Q: What does DFT-r2SCAN give for YbPd₂Si₂ [I4/mmm, No. 139]?
A: The net moment is 0.06 μB per atom.

Task: estimate the r2SCAN+U result for Na3Mg2FeO6 [C2/m].
Answer: net moment 0.25 μB per atom

Task: estimate the DFT-r2SCAN result for Fe₅Rh [P4/mmm, No. 123].
Answer: net moment 2.48 μB per atom

Q: What does DFT-r2SCAN give for CrNiPd₁₄ [Amm2, No. 38]?
A: The net moment is 0.08 μB per atom.

Task: estimate the DFT-r2SCAN result for Li₃Np₂ZrS₆ [C2/m, No. 12].
Answer: net moment 0.00 μB per atom

Q: What does DFT-r2SCAN give for K₂CuF₅ [P4/mmm, No. 123]?
A: The net moment is 0.00 μB per atom.

Q: What does DFT-r2SCAN give for Mn₃Ni₃AsP₂ [P-62m, No. 189]?
A: The net moment is 0.00 μB per atom.

Task: estimate the DFT-r2SCAN result for La₂FePtN [P4/mmm, No. 123].
Answer: net moment 0.00 μB per atom

Q: What does DFT-r2SCAN give for Y₁₂Ru₆Sn [Im-3, No. 204]?
A: The net moment is 0.10 μB per atom.

Task: estimate the r2SCAN+U result for Ba₂Cu₂FeO₆ [R-3m, No. 166].
Answer: net moment 0.18 μB per atom

Q: What does r2SCAN+rVV10 give for BaCeCuSe₃ [Cmcm, No. 63]?
A: The net moment is 0.00 μB per atom.

Q: What does DFT-r2SCAN give for La₂NiRh₃Ge₄ [P-4m2, No. 115]?
A: The net moment is 0.00 μB per atom.

Q: What does r2SCAN+U give for Mg30NiAlO32 [P4/mmm]?
A: The net moment is 0.02 μB per atom.

Task: estimate the r2SCAN+rVV10 result for C₃₀H₂₄CuN₆O₁₀S₂ [P-1, No. 2].
Answer: net moment 0.01 μB per atom

Task: estimate the DFT-r2SCAN result for MgCoZn₂ [I4/mmm, No. 139].
Answer: net moment 0.28 μB per atom

Task: estimate the r2SCAN+U result for MnWO3 [R-3].
Answer: net moment 0.60 μB per atom

Task: estimate the DFT-r2SCAN result for UCuSn [P6₃/mmc, No. 194].
Answer: net moment 0.00 μB per atom

Task: estimate the DFT-r2SCAN result for CePt₂Si₂ [P4/nmm, No. 129].
Answer: net moment 0.00 μB per atom

Q: What does r2SCAN+U give for Mn₃VO₆ [Cmc2₁, No. 36]?
A: The net moment is 0.00 μB per atom.

Q: What does r2SCAN+U give for Li₃Mn₂Cl₇ [Cmc2₁, No. 36]?
A: The net moment is 0.00 μB per atom.

Task: estimate the DFT-r2SCAN result for V5W2Mo [I4/mmm].
Answer: net moment 0.00 μB per atom

Task: estimate the r2SCAN+U+rVV10 result for Rb3NaNi2Cl9 [P-3m1].
Answer: net moment 0.20 μB per atom

Q: What does DFT-r2SCAN give for NpCuAsH [P4/nmm, No. 129]?
A: The net moment is 0.00 μB per atom.

Task: estimate the DFT-r2SCAN result for Y₆IrO₁₂ [R-3, No. 148].
Answer: net moment 0.00 μB per atom

Task: estimate the r2SCAN+rVV10 result for Rb₂LiU₂S₆ [C2/m, No. 12].
Answer: net moment 0.27 μB per atom

Task: estimate the DFT-r2SCAN result for RhPt₇Cu₄ [P-3m1, No. 164].
Answer: net moment 0.09 μB per atom

Task: estimate the DFT-r2SCAN result for Pd2NiGa [Fm-3m].
Answer: net moment 0.00 μB per atom

Task: estimate the r2SCAN+rVV10 result for GdCl₃·6H₂O [P2/c, No. 13].
Answer: net moment 0.32 μB per atom

Q: What does r2SCAN+rVV10 give for KCrSnTe3 [P21/m]?
A: The net moment is 0.00 μB per atom.

Task: estimate the DFT-r2SCAN result for GdRuO₄ [C2/c, No. 15].
Answer: net moment 0.00 μB per atom

Task: estimate the r2SCAN+U+rVV10 result for Rb3CrCl7 [P4/mbm].
Answer: net moment 0.18 μB per atom

Task: estimate the DFT-r2SCAN result for Co₄GeB [Pnma, No. 62].
Answer: net moment 0.00 μB per atom